{"compound": "Fe4Ir3Ga", "space_group": "P-6m2", "method": "DFT (r2SCAN)", "average volume per atom [Å^3/atom]": 13.3}
{"compound": "O24 Tm3 Y13", "space_group": "No. 1", "method": "hybrid DFT (HSE06)", "remark": "4f levels left out", "calculated bandgap [eV]": 5.60}
{"compound": "Ba4 Mo1 O12 Os1 Sc1 Zn1", "space_group": "No. 123", "method": "r2SCAN+U+rVV10", "largest site-resolved magnetic moment [Bohr magnetons]": 1.29, "Js [T]": 0.00, "energy advantage of parallel spin alignment over the best alternative arrangement [meV per magnetic atom]": -51}
{"compound": "Au1 Cd1 Pt1 Y1", "space_group": "No. 216", "system": "(331) surface", "method": "r2SCAN+rVV10", "E_surf [J m⁻²]": 1.33}
{"compound": "As4 Ca4 Hf1", "space_group": "No. 19", "method": "PET-MAD, harmonic, on a structure that the potential relaxed and DFT didn't", "MLIP-predicted lowest ω_opt(Γ) (< 0 if imaginary) [cm-1]": 42, "ML-potential frequency of the top Gamma-point phonon excluding the LO shift [cm-1]": 258, "lowest vibrational wavenumber among modes that double the unit cell (machine-learned force field, negative when imaginary) [cm-1]": 27, "MLIP minimum phonon frequency ω_min (negative if imaginary, otherwise 0) [cm-1]": 0, "highest phonon frequency from a machine-learned interatomic potential [cm-1]": 262, "average vibrational frequency calculated with a machine-learned force field [cm-1]": 150}
{"compound": "N4 Sc4 Ti1", "space_group": "No. 87", "method": "DFT (r2SCAN)", "average volume per atom [Å^3/atom]": 12.3}
{"compound": "Sb4 Sn3", "space_group": "No. 215", "system": "(100) surface", "method": "r2SCAN+rVV10", "VBM depth below vacuum [eV]": 4.68}
{"compound": "Rb1 Te2 Ti1", "space_group": "No. 166", "system": "(10-14) surface", "method": "DFT (r2SCAN)", "E_surf [J m⁻²]": 0.15}
{"compound": "Ti6IrCu", "space_group": "P4/mmm", "method": "DFT (r2SCAN)", "average volume per atom [Å^3/atom]": 15.8}
{"compound": "In1 O1 Ta1", "space_group": "No. 51", "method": "DFT (r2SCAN)", "net magnetic moment μ [μB per atom]": 0.00}
{"compound": "Mo1 N2 Zn1", "space_group": "No. 194", "method": "DFT (r2SCAN)", "compression modulus [GPa]": 276}
{"compound": "LiReO4", "space_group": "C2221", "experiment": "LiReO4 (P-1): density 4.81 g/cm³", "method": "DFT (r2SCAN)", "mass density [g/cm3]": 2.86, "cohesive energy of the solid [eV/atom]": 5.39}
{"compound": "F25 Fe4 Mn4", "space_group": "No. 1", "method": "r2SCAN+U", "largest site-resolved magnetic moment [Bohr magnetons]": 4.08, "Js [T]": 0.46, "energy advantage of parallel spin alignment over the best alternative arrangement [meV per magnetic atom]": -54}
{"compound": "Mn3RhH", "space_group": "P63/mmc", "method": "DFT (r2SCAN)", "ΔEf [eV/atom]": -0.24}
{"compound": "wurtzite CoO", "space_group": "P63mc", "system": "double counting: following, kelvin: 600", "method": "PBEsol+DMFT at 600 K", "relative DMFT spectral weight of the magnetic ions at the poorer gap edge (taken as 0 for no gap or a gap set by a wide band) [%]": 0.00}
{"compound": "Zn3Mo2N4", "space_group": "P-3m1", "method": "DFT (r2SCAN)", "average volume per atom [Å^3/atom]": 10.6}